According to r²SCAN, Sr2PdCu3Sn4 (space group P-4m2) has a ΔH_f of -0.4 eV atom⁻¹.